Simulation summary

We ran AM05 on ordered AgInSe$_{0.5}$S$_{0.5}$Te (C2) (remark: doubtful: it includes the strain energy of another functional's geometry) and found that its alloy formation enthalpy from the I212121 parent compounds AgInSeTe and AgInSTe is -0.618 meV/atom.